Computed values

When a Mo–Mg defect pair (Mo_In–Mg_In) in bixbyite In₂O₃ (in its lowest form at each charge) is calculated with hybrid DFT (HSE06) (remark: the supercell may bias an open shell's anisotropy; not checked against measurements), the transition level above the valence band top at a hydrostatic volume change of -1.5% (+2/+1) is 1.917 eV, the transition level above the valence band top at a hydrostatic volume change of +1.5% (+2/+1) is 1.989 eV, the transition level above the valence band top at -2% biaxial strain in the (001) plane in the most favourable orientation (+2/+1) is 1.866 eV, the transition level above the valence band top at +2% biaxial strain in the (001) plane in the most favourable orientation (+2/+1) is 1.954 eV, the transition level above the valence band top at -1% strain under uniaxial stress along [110] in the most favourable orientation (+2/+1) is 1.936 eV and the transition level above the valence band top at +1% strain under uniaxial stress along [110] in the most favourable orientation (+2/+1) is 1.944 eV.
We ran r2SCAN on r2SCAN+rVV10 geometries on a C atom (bonded to 3 H and In; C-In 2.19 Å) of intact adsorbed InMe3 on bare monoclinic ZrO2(-111) (coverage 0.75 per nm²) and found that its Bader charge of C (ground state) is -0.40 e, its Bader charge of C (with the core hole, counting its charge) is -1.18 e and its adsorbate's gain of Bader electrons with the core hole (which overstates the charge transfer) is 0.13.
We ran HSE06 ΔSCF on r2SCAN+rVV10 geometries on a Si atom (bonded to 2 C and 2 N, and to N of the surface) of intact adsorbed SiMe2(NMe2)2 on bare (0001) face of beta-Si₃N₄ (coverage 0.67 per nm²) (remark: its lab check passed, but had no case like this; the surface is metastable, as it has a lower form; at best metastable, as a reacted form is lower) and found that its core-level Si 2p3/2 binding energy (from the vacuum level of the adsorbate-free surface, calibrated to one measured line) is 107.89 eV and its core-level Si 2p3/2 binding-energy shift (relative to the substrate's own line) is 1.07 eV.
When Si3Ge (P-4m2) with O on 2.08% of the Si sites (7.5×10²⁰ cm⁻³) (ordered alloy, periodic array of neutral dopants, site beside 2 Si and 2 Ge, at the undoped r2SCAN lattice, site symmetry mm2, no spin-orbit coupling) is calculated with LAK on r2SCAN geometries (remark: not checked against measurements), the energy of the conduction valley at 0.33 of the way from Γ to Z relative to the band edge (undoped host) is 0.156 eV.
When a surface Ta atom (bonded to 3 N, and to 2 Cl of the adsorbate; level with the adsorbate-free surface's top heavy atom) beside reacted MoO2Cl2 (split into ClMo (on Ta), 2 × O (on Ta) and Cl (on Ta)) on bare θ-TaN(0001), ending in Ta (coverage 1.12 per nm²) is calculated with r2SCAN+rVV10 (remark: the surface is metastable, as it has a lower form; other products may be lower), the shortest bond length Ta-N is 2.24 Å, the longest bond length Ta-N is 2.26 Å, the shortest bond length Ta-Cl (to the adsorbate) is 2.54 Å and the longest bond length Ta-Cl (to the adsorbate) is 2.62 Å.
When a substitutional K impurity at the Si site in NbSi₂ in P6₂22 (rich limits set by the pure elements or spontaneous vacancies, ignoring other compounds) is calculated with PBEsol on r2SCAN geometries (remark: not checked against measurements), the solution energy (Nb-rich, K from bulk K) is 5.39 eV and the solution energy (Si-rich, K from bulk K) is 6.38 eV.
When a S–Na defect pair (S_O–Na_Zn) in ZnO (charge +3, C1 but nearly Cs symmetry, local vibrational mode: the 3rd highest of 6 found about its light atoms, mostly of atoms other than the defect's S, in a phonon gap) is calculated with DFT (r2SCAN) (remark: its lab check passed, but had no case like this; further local modes may be missing), the isotope shift of the harmonic wavenumber (³⁴S in place of ³²S at the defect's S) is -0.6 cm-1.
When the aqueous cleavage of the Si-O bond of Si(OSiH3)F2-OSiH3 (a cluster model of SiO2) by F⁻ (6 further explicit waters, etchant at 1 mol/L, associative path) is calculated with ωB97M-V/SMD//B3LYP-D4 (remark: this method missed its lab check), the Gibbs energy barrier at 25 °C (largest rise from the reactants or any minimum reached first) is 44.9 kJ/mol, the log10 of the Eyring rate per bond in s⁻¹ (25 °C, 1 mol/L of etchant) is 4.9 and the log10 of the second-order Eyring rate constant per bond in L mol⁻¹ s⁻¹ (25 °C, dilute limit) is 8.1.
When a loss peak (mostly the O-H stretch of hydrogen-bonded OH bonded to Ga and In) in the infrared difference spectrum (after less before, reacting groups only, field normal to the surface, 20 cm-1 line width) of the step O-H* + O-AlCl2* → (O)2AlCl* + HCl (earlier: AlCl3 monomer binds at O-H and loses Cl as HCl) on amorphous InGaZnO4 with 6.9 OH per nm² (1.2 nm² cell) is calculated with r2SCAN+rVV10 (remark: not checked against measurements; one small patch, and a learned potential made the glass; other bonds also changed, which the equation doesn't show; the product may have lower forms), the infrared intensity lost (per cell, as that of one line of the same height) is 15 km/mol.
When an O atom (bonded to 3 Ga; 3.37 Å from the defect) at interstitial H (charge -1; as a hydroxyl; nearest metals Ga at 2.5 Å, In at 2.7 Å, Ga at 2.7 Å, Ga at 2.9 Å and Ga at 2.9 Å) in amorphous In-Ga oxide (In:Ga = 1:5) is calculated with DFT (r2SCAN) (remark: such values missed their lab check; a learned potential made the glass; metals trap two of the electrons, and in HSE06 such forms are almost never as stable as charge +1), the quadrupole coupling C_Q of ¹⁷O is 6.31 MHz and the field-gradient asymmetry η is 0.30.
We ran DFT (r2SCAN) on an O atom (bonded to 1 In, 1 Ga and 2 Zn; 3.74 Å from the defect) at an O vacancy (charge +2; the missing O was bonded to 2 In and 2 Zn; nearest metals Zn at 1.8 Å, In at 2.3 Å, In at 2.3 Å, Zn at 2.8 Å and Ga at 3.3 Å) in amorphous 1:1:2 indium-gallium-zinc oxide (remark: not checked against measurements; a learned potential made the glass; without the cell's charged background, about 0.2 eV higher per unit of positive charge; with the core hole its sign may differ) and found that its initial-state O 1s binding-energy shift (relative to its element's mean in the defect-free film) is 0.20 eV and its initial-state O 1s binding-energy shift (relative to the same atom without the defect) is -0.03 eV.
We ran DD-PBE0 on HSE06 geometries on Y on Al's site next to Zn on Al's site in α-Al2O3 in R-3c (charge +1, spin 1, about C1 symmetry) and found that its net spin on all the Al atoms is -0.04 electrons, its net spin on all the O atoms is 2.02 electrons, its net spin on all the Y atoms is 0.01 electrons and its net spin on all the Zn atoms is 0.01 electrons.
We ran DFT (r2SCAN) on an O atom (bonded to 3 Zn; to 1 In and 3 Zn without the defect; 2.66 Å from the defect) at an O vacancy holding two H (charge 0; as two H on metals; the missing O was bonded to 3 In and 1 Zn; nearest metals In at 2.0 Å, Zn at 2.3 Å, In at 2.5 Å, In at 2.5 Å and Zn at 2.6 Å) in amorphous 2:1:3 indium-gallium-zinc oxide (remark: not checked against measurements; a learned potential made the glass; with the core hole its sign may differ) and found that its initial-state O 1s binding-energy shift (relative to its element's mean in the defect-free film) is 0.02 eV and its initial-state O 1s binding-energy shift (relative to the same atom without the defect) is -0.21 eV.
When an O atom (bonded to 1 In and 2 Ga; to 1 In, 2 Ga and 1 Zn without the defect; 2.57 Å from the defect) at an O vacancy (charge 0; the missing O was bonded to 2 Ga and 2 Zn; nearest metals Zn at 1.5 Å, Ga at 1.5 Å, Zn at 2.3 Å, Ga at 2.3 Å and Ga at 3.5 Å) in amorphous 1:3:2 indium-gallium-zinc oxide is calculated with DFT (r2SCAN) (remark: such values missed their lab check; a learned potential made the glass; the sign means little, as η is near 1), the quadrupole coupling C_Q of ¹⁷O is 4.40 MHz and the field-gradient asymmetry η is 0.96.
When an O–C defect pair (O_N–C_N) in AlN (charge -1, spin 1/2, about Cs symmetry, nucleus: Al with 4 N at 1.86 to 1.91 Å, 3.11 Å from the atom with the most spin, mean of 2 alike) is calculated with r2SCAN on HSE06 geometries (remark: this charge is never the stable one), the quadrupole coupling eQVzz/h of ²⁷Al is -3.22 MHz and the net spin on the atom (in its Voronoi cell) is 0.011 electrons.
We ran DFT (r2SCAN) on an O atom (of a hydroxyl; neighbours Ga at 1.88 Å (which has 4 O), Zn at 1.94 Å (4 O); H at 0.981 Å; 0.98 Å from the defect) at interstitial H (charge +1; as a hydroxyl; nearest metals Zn at 2.3 Å, Zn at 2.3 Å, Ga at 2.4 Å, Zn at 2.5 Å and Ga at 3.0 Å) in a-Ga-Zn-O (cation ratio Ga:Zn = 1:1) (remark: not checked against measurements; a learned potential made the glass; without the cell's charged background, about 0.2 eV higher per unit of positive charge; with the core hole its sign may differ) and found that its initial-state O 1s binding-energy shift (relative to its element's mean in the defect-free film) is 0.97 eV and its initial-state O 1s binding-energy shift (relative to the same atom without the defect) is 1.30 eV.
When AlCl₂ on Ir(111) with 4.8 preadsorbed AlCl per nm² (1.03 nm² cell) is calculated with rev-vdW-DF2 (remark: this method missed its lab check on clean surfaces), the formation energy (against Al(s), HCl(g) and H2(g)) is -4.27 eV and the change in adsorption energy from the clean surface (positive if weaker) is -0.11 eV.
We ran hybrid DFT (HSE06) on a vacancy–P defect pair (V_Si–P_Si) in α-quartz SiO₂ (net spin 2 μB at charge +1 and 1 μB at charge 0) and found that its transition level above valence band (+1/0) is 2.49 eV and its transition level below conduction band (+1/0) is 5.33 eV.
We ran LAK on r2SCAN geometries on Be-substituted AlAs (F-43m, 3.12% Be occupancy on the Al site, 6.8×10²⁰ cm⁻³) (periodic array of neutral dopants, at the undoped r2SCAN lattice, no spin-orbit coupling) (remark: not checked against measurements) and found that its band velocity relative to the undoped band's (corrected for the array's band folding, at the Fermi surface) is 1, its spectral weight kept by the unfolded band (at the Fermi surface) is 97 %, its share of the band on Be (at the Fermi surface) is 1.3 % and its share of the band on the replaced atom before doping (at the Fermi surface) is 0.6 %.
We ran RPBE//rev-vdW-DF2 on the reaction Rh(CH2CHCH2)(CO)2* → Rh(CH2CHCH)(CO)2* + H* on Si-terminated MnP-type RhSi(011) (axes b < a < c) precovered with 12.6 H per nm² (1.58 nm² cell) (remark: the layer rearranges into a higher form than its reference, and a lower one may exist; the reactant is unbound in this method, so this means little) and found that its activation barrier from the adsorbed reactant is 2.01 eV.
We ran TASK on a regular Ge-Ge bond with an added N atom near the GeO₂/Ge(001) interface (1.1 Å into the Ge from interface 1) (remark: one site in one model; a metastable level in HSE06; the defect moves or rebonds away from this site; includes a wider rearrangement of the stack; the same calculation in HSE06 missed its lab check) and found that its transition level above valence band of Ge (+1/0) is 0.08 eV.
We ran HSE06 on r2SCAN geometries on an O atom (of a hydroxyl; neighbours In at 2.24 Å (which has 6 O), In at 2.28 Å (6 O), In at 2.34 Å (6 O); H at 0.996 Å; 1.0 Å from the defect) at interstitial H (charge +1; as a hydroxyl; nearest metals Zn at 2.4 Å, In at 2.5 Å, In at 2.6 Å, In at 2.7 Å and In at 3.0 Å) in amorphous 5:1:6 indium-gallium-zinc oxide (remark: such values missed their lab check; a learned potential made the glass; the structure isn't a minimum in HSE06) and found that its quadrupole coupling C_Q of ¹⁷O is -4.76 MHz and its field-gradient asymmetry η is 0.07.
We ran r2SCAN+rVV10 on polar orthorhombic (Pca21) ZrO₂ with La on 3.12% of the cation sites and H on 1.56% of the anion sites (stress-free, one quasi-random Zr31LaO63H cell, uniform polarization reversal with oxygen crossing the cation planes, through Pbcm) and found that its mean travel of the anions relative to the cations is 0.708 Å and its effective charge of an anion over its travel is -1.99 e.
When an N atom (bonded to 2 H and N) of intact adsorbed N2H4 on unpassivated germanium (100) in the p(2×2) tilted-dimer structure (coverage 0.78 per nm²) is calculated with r2SCAN ΔSCF on r2SCAN+rVV10 geometries (remark: not checked against measurements), the initial-state part of the N 1s shift (relative to N bonded to 2 H and N in gaseous N2H4) is 1.99 eV.
When a free-standing (001) film of 6 cation layers cut from polar orthorhombic (Pca21) ZrO2 (polar axis c, 1×2 cell, with 2 × (OH⁻ added on the positive face and H⁺ added on the negative face), doped with 2 Y for Zr and 1 O vacancy per 53 Å² cell, dopants in the outermost cation layer at the polarization's negative face) is calculated with r2SCAN on r2SCAN+rVV10 geometries (remark: the same calculation in r2SCAN+rVV10 missed its lab check; includes a lasting rearrangement of the host; the doped film is only metastable with the dopants in the middle; includes a rearrangement of a face with the dopants in the middle), the segregation energy from the film's middle (negative if favorable) is -0.203 eV per Y.
When near-interfacial V_O defect with one N atom added, a-HfO₂ on a-InGa₃Zn₂O₈ (2.5 Å into the amorphous InGa3Zn2O8 from interface 1) is calculated with hybrid DFT (HSE06) (remark: one site in one model; includes a wider rearrangement of the stack; a lower structure may be missing; its depth differs with its charge; not checked against measurements), the binding energy (positive if bound) relative to a free N atom (Fermi level at the VBM of amorphous InGa3Zn2O8) is 8.37 eV.
We ran r2SCAN with semicore states on an In atom (bonded to 6 O at 2.05 to 2.35 Å) in a-In-Ga-O (cation ratio In:Ga = 1:1) (defect-free, quenched sample 6) (remark: such values missed their lab check, which had only other elements; a learned potential made the glass) and found that its quadrupole coupling C_Q of ¹¹⁵In is 300 MHz.
When the short-circuited MoN/wz-Al₀.₈₆Sc₀.₁₄N/MoN heterostructure (N-terminated electrodes, all layers (0001)-oriented) (8 cation planes thick, ordered alloy with zigzag chains of the rarer cation, NiAs-type MoN strained to fit the film, abrupt single-domain model) is calculated with TASK on r2SCAN+rVV10 geometries (remark: the same calculation in HSE06 missed its lab check; an electrode reconstructed; sensitive to spin), the electron barrier (interface that the polarization points away from) is 3.26 eV, the electron barrier (interface that the polarization points toward) is 4.08 eV, the hole barrier (interface that the polarization points away from) is 1.31 eV and the hole barrier (interface that the polarization points toward) is 0.48 eV.
When an adsorbed Al monomer on compressively strained Rh(111) (3%, biaxial) is calculated with transition-state theory on RPBE with PBEsol's prefactor (remark: not checked against measurements), the rate per path of hopping in the easiest direction (25 °C) is 1.2e+10 s⁻¹, the rate per path of hopping in the easiest direction (100 °C) is 3.8e+10 s⁻¹ and the rate per path of hopping in the easiest direction (250 °C) is 1.4e+11 s⁻¹.
When cleavage on the (101) plane of BaTiO3 in P4mm (tetragonal perovskite structure, cut between atomic planes 0.05 Å apart, with O outermost on both sides) is calculated with DFT (r2SCAN) (remark: not checked against measurements; in r2SCAN the structure is unstable, or nearly so, even before it's strained), the peak traction (in rigid separation) is 23.9 GPa and the opening at the peak traction is 0.6 Å.
When the short-circuited Ru/wz-Al₀.₈₆B₀.₁₄N/Ru heterostructure with all layers (0001)-oriented (8 cation planes thick, ordered alloy with zigzag chains of the rarer cation, hcp Ru strained to fit the film, single domain) is calculated with LDA on r2SCAN+rVV10 geometries (remark: the same calculation in HSE06 missed its lab check; an interface reacted), the electron barrier (interface that the polarization points away from) is 2.55 eV, the electron barrier (interface that the polarization points toward) is 3.16 eV, the hole barrier (interface that the polarization points away from) is 2.04 eV and the hole barrier (interface that the polarization points toward) is 1.43 eV.
When the reaction Ru(cyclo[CCHCHCHCH])(C2H5)(CO)2* → Ru(C2H5)(CO)2* + cyclo[CCHCHCHCH]* on Ru(10-11) is calculated with harmonic transition-state theory on r2SCAN+rVV10//rev-vdW-DF2 (remark: the same calculation in rev-vdW-DF2 missed its lab check on barriers; a ligand is bound by another atom than usual; an adsorbate's ring lies on the surface, and has nearly left its metal), the log10 of the forward rate constant in s⁻¹ (200 °C) is 4.2, the log10 of the forward rate constant in s⁻¹ (300 °C) is 6.0 and the log10 of the forward rate constant in s⁻¹ (400 °C) is 7.2.